Simulation summary

- AuSr₂Sb (Fm3̄m, cubic): vdW-DF-cx net spin moment 0.00 μB/atom
- PtFe₄ (I4/mmm, tetragonal): r2SCAN volume 12.7 Å3/atom
- Ga₄Co₅Ge (P4/mmm, tetragonal): r2SCAN density ρ 9.15 g/cm³, energy relative to competing phases 42 meV per atom, atomisation energy per atom 4.02 eV/atom, density of states at the Fermi level 0.34 per eV per atom
- fluorite-type NbH2 (Fm-3m), reaction: emptying_H2: the RPA on a reaction (on r²SCAN's orbitals) average E_des for full H₂ desorption at the RPA level 0.61 eV per molecule
- (310)-oriented Au₂Y₅ surface (C2/c, monoclinic): r2SCAN surface energy per unit area 1.21 J/m2
- Ti₂S₃ (C2/m, monoclinic), no spin: r2SCAN volume 17.4 Å3/atom
- (100)-oriented ZrSrSi₂O₇ surface (P2₁/c, monoclinic): r2SCAN surface energy per unit area 0.96 J/m2
- CaGa2O4 (C2): DD-RSH-CAM with spin-orbit coupling computed E_gap 6.47 eV
- (120)-oriented Zr₅Te₄ surface (I4/m, tetragonal): r2SCAN E_vac − E_F 3.53 eV
- Sn₂Cd₂As₃P (C2, monoclinic): r²SCAN+rVV10 volume 27.2 Å3/atom
- Co3Al2Si3O12 (Ia-3d): r²SCAN+U+rVV10 computed E_gap 3.86 eV
- CuSr₂O₃ (Immm, orthorhombic), double counting: following, bands: pbesol, kelvin: 600: PBEsol+DMFT at 600 K with no U on the anions magnetic-ion share of the DMFT DOS at the gap edge where that share is smaller (0 if gapless or if a wide band sets the gap) 0.00 %